{"compound": "I in place of one Si atom in the top plane of the Si-terminated C49-TiSi2(021) surface", "system": "axes a < c < b, I relaxes off the site", "method": "rev-vdW-DF2", "remark": "the real surface would probably be partly covered by its own adatoms", "height of the iodine atom over the uppermost atoms of the pristine surface [Å]": 1.24, "distance of I from the ideal lattice position [Å]": 1.92, "distance from the iodine atom to its nearest titanium neighbor [Å]": 2.85, "net charge on iodine (Bader partitioning) [e]": -0.49, "Δr_max (host atoms) [Å]": 0.23}
{"compound": "substitutional I at the Si site 1.4 Å below the Si-terminated (011) surface of MnP-type RhSi", "system": "c > a > b cell setting", "method": "rev-vdW-DF2", "remark": "metastable, as the impurity lies over 1 eV lower away from the site", "height of the iodine atom over the uppermost atoms of the pristine surface [Å]": -1.29, "distance of I from the ideal lattice position [Å]": 0.27, "distance from the iodine atom to its nearest rhodium neighbor [Å]": 2.55, "distance from the iodine atom to its nearest silicon neighbor [Å]": 2.85, "net charge on iodine (Bader partitioning) [e]": 0.18, "Δr_max (host atoms) [Å]": 0.50}
{"compound": "substitutional I on one Al site 5.8 Å below the Al-terminated RuAl(100) surface", "method": "rev-vdW-DF2", "height of the iodine atom over the uppermost atoms of the pristine surface [Å]": -5.75, "distance of I from the ideal lattice position [Å]": 0.05, "distance from the iodine atom to its nearest ruthenium neighbor [Å]": 2.59, "distance from the iodine atom to its nearest aluminum neighbor [Å]": 3.03, "net charge on iodine (Bader partitioning) [e]": 0.14, "Δr_max (host atoms) [Å]": 0.15}
{"compound": "I in place of one Si atom 3.0 Å below the Co/Si-terminated CoSi(100) surface", "method": "rev-vdW-DF2", "height of the iodine atom over the uppermost atoms of the pristine surface [Å]": -2.83, "distance of I from the ideal lattice position [Å]": 0.16, "distance from the iodine atom to its nearest cobalt neighbor [Å]": 2.38, "distance from the iodine atom to its nearest silicon neighbor [Å]": 2.81, "net charge on iodine (Bader partitioning) [e]": 0.02, "Δr_max (host atoms) [Å]": 0.52}
{"compound": "I in place of one Pd atom in the top plane of the Pd(100) surface", "system": "I relaxes off the site", "method": "rev-vdW-DF2", "height of the iodine atom over the uppermost atoms of the pristine surface [Å]": 0.91, "distance of I from the ideal lattice position [Å]": 0.91, "distance from the iodine atom to its nearest palladium neighbor [Å]": 2.83, "net charge on iodine (Bader partitioning) [e]": 0.01, "Δr_max (host atoms) [Å]": 0.07}
{"compound": "substitutional I on one Si site 2.7 Å below the Si-terminated IrSi(011) surface", "system": "c > a > b cell setting", "method": "rev-vdW-DF2", "remark": "a whole plane shifted sideways, so it may depend on the slab's size", "height of the iodine atom over the uppermost atoms of the pristine surface [Å]": -2.46, "distance of I from the ideal lattice position [Å]": 0.26, "distance from the iodine atom to its nearest iridium neighbor [Å]": 2.60, "distance from the iodine atom to its nearest silicon neighbor [Å]": 3.02, "net charge on iodine (Bader partitioning) [e]": 0.47, "Δr_max (host atoms) [Å]": 0.53}
{"compound": "TiAl(110) (γ phase, Al termination) with I on one top-plane Al site", "system": "Miller indices refer to the four-atom cell", "method": "rev-vdW-DF2", "height of the iodine atom over the uppermost atoms of the pristine surface [Å]": 0.55, "distance of I from the ideal lattice position [Å]": 0.55, "distance from the iodine atom to its nearest aluminum neighbor [Å]": 2.99, "distance from the iodine atom to its nearest titanium neighbor [Å]": 3.05, "net charge on iodine (Bader partitioning) [e]": -0.69, "Δr_max (host atoms) [Å]": 0.13}
{"compound": "one iodine atom incorporated on the silicon sublattice of CoSi2 at 1.9 Å below the Co/Si-terminated (110) face", "method": "rev-vdW-DF2", "height of the iodine atom over the uppermost atoms of the pristine surface [Å]": -1.58, "distance of I from the ideal lattice position [Å]": 0.31, "distance from the iodine atom to its nearest cobalt neighbor [Å]": 2.38, "distance from the iodine atom to its nearest silicon neighbor [Å]": 2.80, "net charge on iodine (Bader partitioning) [e]": -0.01, "Δr_max (host atoms) [Å]": 0.58}
{"compound": "Ru(0001) slab with a single I-for-Ru substitution at 2.1 Å depth", "method": "rev-vdW-DF2", "height of the iodine atom over the uppermost atoms of the pristine surface [Å]": -2.00, "distance of I from the ideal lattice position [Å]": 0.06, "distance from the iodine atom to its nearest ruthenium neighbor [Å]": 2.66, "net charge on iodine (Bader partitioning) [e]": 0.19, "Δr_max (host atoms) [Å]": 0.13}
{"compound": "Rh(110) slab with a single I-for-Rh substitution at 5.2 Å depth", "method": "rev-vdW-DF2", "height of the iodine atom over the uppermost atoms of the pristine surface [Å]": -5.15, "distance of I from the ideal lattice position [Å]": 0.08, "distance from the iodine atom to its nearest rhodium neighbor [Å]": 2.69, "net charge on iodine (Bader partitioning) [e]": 0.37, "Δr_max (host atoms) [Å]": 0.13}
{"compound": "single substitutional I impurity in the surface plane of Pt(111)", "system": "optimized geometry has I off its nominal site", "method": "rev-vdW-DF2", "height of the iodine atom over the uppermost atoms of the pristine surface [Å]": 1.86, "distance of I from the ideal lattice position [Å]": 2.32, "distance from the iodine atom to its nearest platinum neighbor [Å]": 2.61, "net charge on iodine (Bader partitioning) [e]": 0.12, "Δr_max (host atoms) [Å]": 0.11}
{"compound": "substitutional I on one Si site 5.1 Å below the Si-terminated PtSi(011) surface", "system": "c > a > b cell setting", "method": "rev-vdW-DF2", "height of the iodine atom over the uppermost atoms of the pristine surface [Å]": -4.99, "distance of I from the ideal lattice position [Å]": 0.30, "distance from the iodine atom to its nearest platinum neighbor [Å]": 2.67, "distance from the iodine atom to its nearest silicon neighbor [Å]": 3.20, "net charge on iodine (Bader partitioning) [e]": 0.25, "Δr_max (host atoms) [Å]": 0.81}